{"compound": "niobium arsenide NbAs", "space_group": "I41md, tetragonal", "system": "freestanding 1.13 nm thick membrane with (112) surface orientation, made, 10 atomic layers thick, inequivalent surfaces, Nb-terminated top covered by an ordered fluorine overlayer at 3.2 atoms nm⁻²", "method": "PBEsol + non-self-consistent spin-orbit coupling on rescaled r2SCAN geometries", "remark": "functionals differ widely on its moments", "density of states at the Fermi energy per conductor atom [states/(eV atom)]": 0.625}
{"compound": "Al3Ti", "space_group": "I4/mmm", "system": "free-standing 1.83 nm thick (112) film, D022 structure, 8 atomic layers", "method": "r²SCAN", "remark": "magnetic here, unlike the bulk, perhaps spuriously; functionals differ widely on its moments", "density of states at the Fermi level [states/(eV atom)]": 0.435}
{"compound": "Mo", "space_group": "Im-3m, cubic", "system": "random substitution of molybdenum by niobium, defect-to-lattice-site ratio 25.0:100", "method": "LDA on PBEsol geometries", "density of states at the Fermi level [states/(eV atom)]": 0.52}
{"compound": "RuAl intermetallic", "space_group": "Pm-3m, cubic", "system": "random substitution of ruthenium by platinum, 2.8 defects per 100 lattice sites, i.e. 6% of the Ru sublattice", "method": "r2SCAN on PBEsol geometries", "density of states at the Fermi level [states/(eV atom)]": 0.72}